{"compound": "the reaction Ru(dmpd)2(g) + 39 O3(g) → Ru(s) + 14 CO2(g) + 39 O2(g) + 11 H2O(g)", "system": "dmpd: 2,4-dimethylpentadienyl", "method": "optB88-vdW//rev-vdW-DF2", "remark": "this method missed its lab check, putting depositions too far uphill", "electronic reaction energy ΔE_r [eV]": -133.95, "Gibbs reaction energy at 200 °C, all gases at 1 bar each [eV]": -150.04, "Gibbs reaction energy at 300 °C, all gases at 1 bar each [eV]": -153.53, "Gibbs reaction energy at 400 °C, all gases at 1 bar each [eV]": -156.93}